CuInSi2O6 in R32 | optB86b-vdW | DOS within ~0.2 eV of E<sub>F</sub>: 0.459 states/eV per atom
Sr<sub>2</sub>Au in #58, (010) biaxial strain, ε = +2.4% | r2SCAN meta-GGA | lowest optical phonon frequency at Γ (imaginary shown as negative): 18.29 cm^-1
scheelite-type zirconium germanate, +1.5% biaxial strain parallel to (001), zero out-of-plane strain | rigid-ion Morse (force field) | energy difference ΔE with respect to the unstrained lattice: 9.778 meV per atom | avg. in-plane stress (+ = tension): 9.530 GPa
Cd2PbS2Se in P1 | PET-OMAD-S (machine-learned potential) | lowest optical phonon frequency at Γ (imaginary shown as negative): 30.10 cm^-1
HfZr3P4 in Pm-3m | r2SCAN-L | DOS within ~0.2 eV of E<sub>F</sub>: 0.425 states/eV per atom
ordered Ga<sub>0.2</sub>Al<sub>0.8</sub>N in #44 | SCAN (remark: doubtful) | m<sub>e</sub>*: 0.38 m₀
stannite Cu<sub>2</sub>CdSiTe<sub>4</sub> in #121, uniaxial strain ε = -1% along [100] | sX-LDA | V/N: 27.5 Å³/atom
CdMnSe<sub>2</sub> in #25 | r2SCAN meta-GGA (remark: not the ground state; without LO-TO splitting) | ω<sub>max</sub>(Γ): 231 cm^-1
Hg4O2TeS in Cm | DFT (PBEsol) | DOS within ~0.4 eV of E<sub>F</sub>: 0.154 states/eV per atom | maximum zone-centre phonon frequency ω<sub>max</sub> of the modelled cell: 470.1 cm^-1
Pb<sub>2</sub>SnSTe<sub>2</sub> in #156, (0001) biaxial strain, ε = -0.8% | r2SCAN+rVV10 | theoretical energy band gap: 0.39 eV
Fe<sub>4</sub>Al<sub>3</sub> in #139 | HSE06 hybrid DFT | V/N: 13.3 Å³/atom
BaAu<sub>2</sub>GaGe in #119 | DFT (PBEsol) | DOS within ~0.2 eV of E<sub>F</sub>: 0.464 states/eV per atom